Simulation summary

[r2SCAN with HSE06 band edges] CuAu-I Ga0.5Al0.5As, antisite Al on the Ga sublattice (Al_Ga), in the growth regime where the defect forms most readily: formation energy with Fermi level at valence band top (charge 0) = -0.01 eV